First-principles data

Q: What does PBE give for Hf3GeO8 (P-43m, #215) (biaxially strained by +2% in the (111) plane, cell otherwise fixed)?
A: The calculated Eg^dir is 4.135 eV.